Relaxed structures from a DFT study of trifluoroacetylacetone (enol) adsorbed on Si(111), with one H on each top Si atom

They can include metastable forms and reference structures, such as a clean host or a free molecule. Learned potentials proposed many of the starting structures, and made any amorphous part.

A slab (C5F3H23O2Si54), relaxed in r2SCAN+rVV10 with the first 27 atoms held:
87
Lattice="11.531 0 0 -5.7655 9.9862 0 0 0 31" pbc="T T F"
H 1.922 1.11 5
H 5.766 1.11 5
H 9.609 1.11 5
H 0 4.438 5
H 3.844 4.438 5
H 7.687 4.438 5
H -1.922 7.767 5
H 1.922 7.767 5
H 5.766 7.767 5
Si 1.922 1.11 6.496
Si 5.766 1.11 6.496
Si 9.609 1.11 6.496
Si 0 4.438 6.496
Si 3.844 4.438 6.496
Si 7.687 4.438 6.496
Si -1.922 7.767 6.496
Si 1.922 7.767 6.496
Si 5.766 7.767 6.496
Si 0 0 7.28
Si 3.844 0 7.28
Si 7.687 0 7.28
Si -1.922 3.329 7.28
Si 1.922 3.329 7.28
Si 5.766 3.329 7.28
Si -3.844 6.657 7.28
Si 0 6.657 7.28
Si 3.844 6.657 7.28
Si 0.001 -0.001 9.629
Si 7.687 -0.001 9.629
Si -1.922 3.328 9.629
Si 1.924 3.326 9.629
Si 5.766 3.328 9.631
Si -0.002 6.656 9.626
Si 3.846 6.656 9.63
Si 7.687 6.656 9.63
Si -1.921 9.985 9.628
Si 0 2.218 10.415
Si 3.846 2.216 10.419
Si 7.689 2.218 10.417
Si -1.922 5.546 10.417
Si 1.921 5.547 10.407
Si 5.768 5.546 10.424
Si -3.842 8.876 10.416
Si 0.001 8.874 10.412
Si 3.844 8.875 10.414
Si 0.002 2.217 12.766
Si 3.849 2.21 12.772
Si 7.687 2.215 12.768
Si -1.922 5.546 12.769
Si 1.92 5.545 12.755
Si 5.769 5.546 12.78
Si -3.84 8.877 12.767
Si -0.001 8.875 12.762
Si 3.846 8.876 12.765
Si 1.923 1.109 13.532
Si 5.772 1.101 13.537
Si 9.611 1.108 13.529
Si 0.002 4.436 13.526
Si 3.84 4.434 13.515
Si 7.692 4.431 13.535
Si -1.919 7.766 13.531
Si 1.922 7.763 13.518
Si 5.769 7.77 13.53
H 1.912 1.109 15.027
H 5.785 1.086 15.028
H 9.612 1.104 15.026
H 0.012 4.439 15.023
H 3.797 4.44 15.007
H 7.712 4.426 15.03
H -1.917 7.769 15.027
H 1.917 7.757 15.016
H 5.772 7.786 15.025
H 3.835 7.411 16.733
H 5.902 4.526 16.778
O 5.523 3.002 16.941
O 5.682 5.508 16.897
F 3.961 0.849 17.079
C 4.414 3.149 17.483
C 4.501 5.552 17.468
C 3.976 6.917 17.698
F 2.321 2.045 17.837
C 3.822 4.395 17.791
C 3.653 1.869 17.878
H 2.846 4.447 18.248
H 3.03 6.9 18.233
H 4.709 7.507 18.251
F 3.975 1.521 19.139

A slab (C5F3H23O2Si54), relaxed in r2SCAN+rVV10 with the first 27 atoms held:
87
Lattice="11.531 0 0 -5.7655 9.9862 0 0 0 31" pbc="T T F"
H 1.922 1.11 5
H 5.766 1.11 5
H 9.609 1.11 5
H 0 4.438 5
H 3.844 4.438 5
H 7.687 4.438 5
H -1.922 7.767 5
H 1.922 7.767 5
H 5.766 7.767 5
Si 1.922 1.11 6.496
Si 5.766 1.11 6.496
Si 9.609 1.11 6.496
Si 0 4.438 6.496
Si 3.844 4.438 6.496
Si 7.687 4.438 6.496
Si -1.922 7.767 6.496
Si 1.922 7.767 6.496
Si 5.766 7.767 6.496
Si 0 0 7.28
Si 3.844 0 7.28
Si 7.687 0 7.28
Si -1.922 3.329 7.28
Si 1.922 3.329 7.28
Si 5.766 3.329 7.28
Si -3.844 6.657 7.28
Si 0 6.657 7.28
Si 3.844 6.657 7.28
Si 3.845 0 9.625
Si 11.53 0 9.629
Si -1.92 3.327 9.629
Si 1.921 3.331 9.631
Si 5.766 3.329 9.629
Si 0.002 6.657 9.63
Si 3.842 6.657 9.632
Si 7.686 6.656 9.627
Si 1.923 9.985 9.629
Si 0.002 2.218 10.42
Si 3.844 2.218 10.411
Si 7.689 2.218 10.415
Si -1.922 5.548 10.411
Si 1.922 5.548 10.427
Si 5.766 5.548 10.418
Si -3.842 8.876 10.406
Si 0 8.877 10.412
Si 3.844 8.876 10.421
Si 0.002 2.219 12.772
Si 3.844 2.217 12.759
Si 7.69 2.214 12.766
Si -1.919 5.548 12.761
Si 1.918 5.549 12.784
Si 5.766 5.55 12.772
Si -3.841 8.876 12.752
Si -0.001 8.876 12.762
Si 3.845 8.875 12.775
Si 1.926 1.104 13.524
Si 5.765 1.109 13.525
Si 9.613 1.108 13.535
Si -0.006 4.436 13.537
Si 3.845 4.433 13.525
Si 7.691 4.435 13.519
Si -1.923 7.766 13.523
Si 1.918 7.772 13.536
Si 5.774 7.772 13.528
H 1.939 1.084 15.018
H 5.762 1.11 15.022
H 9.609 1.112 15.031
H -0.031 4.442 15.029
H 3.861 4.399 15.02
H 7.702 4.428 15.017
H -1.928 7.766 15.019
H 1.893 7.803 15.028
H 5.798 7.788 15.02
H 2.523 6.252 16.748
H 6.52 5.59 16.76
O 3.895 6.819 16.788
F 1.152 2.825 16.977
O 1.827 5.511 16.967
C 4.535 5.93 17.392
C 2.536 4.619 17.606
C 6.007 6.082 17.595
H 6.281 7.134 17.583
C 3.868 4.744 17.86
C 1.723 3.416 18.038
H 4.404 3.969 18.386
H 6.343 5.602 18.514
F 2.478 2.504 18.663
F 0.741 3.784 18.874

A slab (C5F3H23O2Si54), relaxed in r2SCAN+rVV10 with the first 27 atoms held:
87
Lattice="11.531 0 0 -5.7655 9.9862 0 0 0 31" pbc="T T F"
H 1.922 1.11 5
H 5.766 1.11 5
H 9.609 1.11 5
H 0 4.438 5
H 3.844 4.438 5
H 7.687 4.438 5
H -1.922 7.767 5
H 1.922 7.767 5
H 5.766 7.767 5
Si 1.922 1.11 6.496
Si 5.766 1.11 6.496
Si 9.609 1.11 6.496
Si 0 4.438 6.496
Si 3.844 4.438 6.496
Si 7.687 4.438 6.496
Si -1.922 7.767 6.496
Si 1.922 7.767 6.496
Si 5.766 7.767 6.496
Si 0 0 7.28
Si 3.844 0 7.28
Si 7.687 0 7.28
Si -1.922 3.329 7.28
Si 1.922 3.329 7.28
Si 5.766 3.329 7.28
Si -3.844 6.657 7.28
Si 0 6.657 7.28
Si 3.844 6.657 7.28
Si 0.002 0 9.63
Si 3.843 0 9.632
Si 7.688 -0.001 9.627
Si -1.92 3.33 9.625
Si 1.924 3.328 9.629
Si 5.765 3.33 9.629
Si -3.844 6.66 9.631
Si 0.001 6.658 9.629
Si 3.846 6.657 9.629
Si 0 2.22 10.412
Si 3.845 2.219 10.421
Si 7.69 2.219 10.405
Si -1.921 5.548 10.412
Si 1.924 5.547 10.415
Si 5.768 5.548 10.42
Si -3.843 8.877 10.427
Si 0.001 8.877 10.418
Si 3.845 8.877 10.412
Si 0 2.22 12.762
Si 3.846 2.219 12.775
Si 7.692 2.219 12.75
Si -1.921 5.547 12.761
Si 1.925 5.544 12.767
Si 5.768 5.548 12.773
Si -3.846 8.879 12.784
Si 0.001 8.88 12.771
Si 3.848 8.877 12.762
Si 1.92 1.117 13.534
Si 5.776 1.116 13.526
Si 9.61 1.11 13.522
Si 0 4.438 13.526
Si 3.848 4.438 13.535
Si 7.692 4.432 13.524
Si -1.919 7.764 13.527
Si 1.926 7.765 13.519
Si 5.762 7.765 13.539
H 1.894 1.148 15.027
H 5.803 1.133 15.017
H 9.603 1.111 15.019
H -0.002 4.439 15.022
H 3.844 4.441 15.031
H 7.704 4.41 15.018
H -1.901 7.735 15.022
H 1.935 7.758 15.018
H 5.74 7.769 15.032
H -3.191 9.633 16.747
O 3.947 0.227 16.788
H 0.821 8.973 16.805
F 7.046 6.172 16.978
O -3.877 8.886 16.97
C -1.173 9.336 17.399
H 6.336 0.566 17.559
C -3.161 8.006 17.616
C 0.298 9.5 17.61
C -1.83 8.146 17.873
C 7.568 6.795 18.046
H -1.289 7.379 18.406
H 0.622 9.06 18.553
F -3.211 5.91 18.712
F 6.551 7.157 18.842

A slab (C5F3H23O2Si54), relaxed in r2SCAN+rVV10 with the first 27 atoms held:
87
Lattice="11.531 0 0 -5.7655 9.9862 0 0 0 31" pbc="T T F"
H 1.922 1.11 5
H 5.766 1.11 5
H 9.609 1.11 5
H 0 4.438 5
H 3.844 4.438 5
H 7.687 4.438 5
H -1.922 7.767 5
H 1.922 7.767 5
H 5.766 7.767 5
Si 1.922 1.11 6.496
Si 5.766 1.11 6.496
Si 9.609 1.11 6.496
Si 0 4.438 6.496
Si 3.844 4.438 6.496
Si 7.687 4.438 6.496
Si -1.922 7.767 6.496
Si 1.922 7.767 6.496
Si 5.766 7.767 6.496
Si 0 0 7.28
Si 3.844 0 7.28
Si 7.687 0 7.28
Si -1.922 3.329 7.28
Si 1.922 3.329 7.28
Si 5.766 3.329 7.28
Si -3.844 6.657 7.28
Si 0 6.657 7.28
Si 3.844 6.657 7.28
Si 3.848 0.001 9.63
Si -1.922 3.332 9.629
Si 1.924 3.328 9.629
Si 5.765 3.328 9.629
Si -3.843 6.654 9.631
Si 0.001 6.656 9.631
Si 3.844 6.656 9.629
Si -5.765 9.985 9.625
Si 1.922 9.984 9.629
Si -0.001 2.218 10.406
Si 3.844 2.218 10.421
Si 7.689 2.218 10.41
Si 1.923 5.546 10.418
Si 5.765 5.546 10.417
Si -1.92 5.551 10.428
Si -3.84 8.875 10.408
Si 0.001 8.872 10.421
Si 3.846 8.876 10.412
Si -0.004 2.211 12.752
Si 3.846 2.216 12.773
Si 7.686 2.214 12.756
Si -1.924 5.548 12.79
Si 1.925 5.545 12.77
Si 5.763 5.545 12.768
Si -3.854 8.883 12.759
Si 0.003 8.874 12.777
Si 3.851 8.877 12.761
Si 1.916 1.114 13.527
Si 5.771 1.11 13.531
Si 9.608 1.108 13.526
Si 0.005 4.423 13.522
Si 3.845 4.434 13.536
Si 7.679 4.427 13.528
Si -1.94 7.783 13.539
Si 1.935 7.767 13.524
Si 5.766 7.763 13.532
H 1.888 1.119 15.02
H 5.793 1.127 15.02
H 9.611 1.112 15.021
H 0.02 4.386 15.018
H 3.846 4.438 15.031
H 7.653 4.401 15.023
H 1.965 7.774 15.019
H 5.766 7.771 15.027
O -2.05 7.871 15.207
H -0.29 6.79 15.44
C -1.051 7.269 16.073
H -2.421 9.385 16.135
H -2.158 5.43 16.278
O 3.709 0.042 16.773
C -1.726 6.202 16.916
C -0.379 8.311 16.91
C -0.89 9.509 17.205
H 0.569 8.039 17.352
F 5.771 1.682 17.526
H -2.518 6.651 17.518
H -1.002 5.737 17.586
C 5.572 0.491 18.124
F 6.767 0.038 18.528
F 4.833 0.727 19.222

A slab (C5F3H23O2Si54), relaxed in r2SCAN+rVV10 with the first 27 atoms held:
87
Lattice="11.531 0 0 -5.7655 9.9862 0 0 0 31" pbc="T T F"
H 1.922 1.11 5
H 5.766 1.11 5
H 9.609 1.11 5
H 0 4.438 5
H 3.844 4.438 5
H 7.687 4.438 5
H -1.922 7.767 5
H 1.922 7.767 5
H 5.766 7.767 5
Si 1.922 1.11 6.496
Si 5.766 1.11 6.496
Si 9.609 1.11 6.496
Si 0 4.438 6.496
Si 3.844 4.438 6.496
Si 7.687 4.438 6.496
Si -1.922 7.767 6.496
Si 1.922 7.767 6.496
Si 5.766 7.767 6.496
Si 0 0 7.28
Si 3.844 0 7.28
Si 7.687 0 7.28
Si -1.922 3.329 7.28
Si 1.922 3.329 7.28
Si 5.766 3.329 7.28
Si -3.844 6.657 7.28
Si 0 6.657 7.28
Si 3.844 6.657 7.28
Si 0 0.001 9.627
Si 3.847 0.002 9.628
Si 7.687 0 9.627
Si -1.92 3.329 9.627
Si 1.925 3.325 9.631
Si 5.765 3.331 9.633
Si 0.002 6.655 9.627
Si 3.847 6.657 9.632
Si 7.682 6.654 9.629
Si 0 2.22 10.417
Si 3.848 2.22 10.428
Si 7.689 2.22 10.412
Si -1.922 5.549 10.408
Si 1.926 5.545 10.413
Si 5.763 5.545 10.438
Si -3.841 8.875 10.4
Si 0.002 8.873 10.411
Si 3.843 8.877 10.412
Si -3.842 8.876 12.741
Si 0 2.22 12.769
Si 3.845 2.213 12.789
Si 7.692 2.22 12.762
Si -1.919 5.553 12.755
Si 1.913 5.551 12.766
Si 5.765 5.552 12.805
Si 0.004 8.867 12.76
Si 3.844 8.88 12.759
Si 1.916 1.097 13.522
Si 5.779 1.095 13.52
Si 9.611 1.109 13.529
Si -0.008 4.44 13.529
Si 3.822 4.441 13.548
Si 7.703 4.438 13.529
Si -1.925 7.77 13.521
Si 1.928 7.769 13.532
Si 5.77 7.788 13.528
H 1.896 1.048 15.01
H 5.808 1.066 15.014
H 9.607 1.107 15.024
H 7.746 4.425 15.024
H -0.031 4.457 15.022
H -1.931 7.771 15.017
H 1.923 7.771 15.027
H 5.784 7.867 15.015
O 3.688 4.488 15.223
H 5.498 3.496 15.555
C 4.594 3.806 16.099
H 2.148 4.132 16.275
F 5.7 5.876 16.488
C 3.981 2.632 16.783
O 1.739 3.443 16.825
H 4.653 1.838 17.076
C 2.685 2.528 17.127
C 5.075 4.854 17.104
H 1.306 0.92 17.307
F 4.061 5.373 17.81
C 2.117 1.377 17.878
F 5.95 4.31 17.964
H 2.876 0.628 18.09
H 1.688 1.731 18.818

A slab (C5F3H23O2Si54), relaxed in r2SCAN+rVV10 with the first 27 atoms held:
87
Lattice="11.531 0 0 -5.7655 9.9862 0 0 0 31" pbc="T T F"
H 1.922 1.11 5
H 5.766 1.11 5
H 9.609 1.11 5
H 0 4.438 5
H 3.844 4.438 5
H 7.687 4.438 5
H -1.922 7.767 5
H 1.922 7.767 5
H 5.766 7.767 5
Si 1.922 1.11 6.496
Si 5.766 1.11 6.496
Si 9.609 1.11 6.496
Si 0 4.438 6.496
Si 3.844 4.438 6.496
Si 7.687 4.438 6.496
Si -1.922 7.767 6.496
Si 1.922 7.767 6.496
Si 5.766 7.767 6.496
Si 0 0 7.28
Si 3.844 0 7.28
Si 7.687 0 7.28
Si -1.922 3.329 7.28
Si 1.922 3.329 7.28
Si 5.766 3.329 7.28
Si -3.844 6.657 7.28
Si 0 6.657 7.28
Si 3.844 6.657 7.28
Si 0 0.002 9.629
Si 3.845 0.004 9.631
Si 7.687 0 9.627
Si -1.921 3.327 9.628
Si 1.921 3.329 9.632
Si 5.767 3.331 9.632
Si 0.002 6.657 9.625
Si 3.845 6.658 9.63
Si 7.683 6.657 9.626
Si 0.001 2.219 10.423
Si 3.845 2.226 10.425
Si 7.689 2.218 10.416
Si -1.922 5.55 10.4
Si 1.925 5.547 10.415
Si 5.763 5.547 10.427
Si -3.842 8.876 10.406
Si 0.002 8.874 10.411
Si 3.843 8.878 10.412
Si -1.921 5.548 12.742
Si 0 2.222 12.778
Si 3.845 2.208 12.786
Si 7.692 2.219 12.767
Si 1.919 5.544 12.769
Si 5.767 5.546 12.786
Si -3.843 8.869 12.752
Si 0.003 8.863 12.76
Si 3.844 8.877 12.761
Si 1.916 1.092 13.528
Si 5.779 1.092 13.522
Si 9.61 1.106 13.532
Si -0.01 4.445 13.528
Si 7.7 4.439 13.524
Si -1.923 7.76 13.52
Si 1.928 7.763 13.53
Si 5.767 7.775 13.527
Si 3.837 4.436 13.55
H 1.913 1.053 15.022
H 5.791 1.061 15.017
H 9.605 1.102 15.028
H 7.748 4.438 15.014
H -0.057 4.478 15.018
H -1.926 7.755 15.016
H 1.927 7.768 15.025
H 5.774 7.816 15.019
O 3.77 4.523 15.226
H 3.89 2.483 15.642
C 4.007 3.452 16.144
H 4.71 5.806 16.3
F 1.664 3.379 16.548
C 5.341 3.523 16.809
O 5.518 5.899 16.831
H 5.794 2.585 17.094
C 5.975 4.664 17.132
C 2.86 3.516 17.153
H 8.005 5.28 17.265
F 2.838 4.681 17.819
C 7.273 4.721 17.853
F 2.971 2.524 18.05
H 7.658 3.725 18.056
H 7.144 5.256 18.797
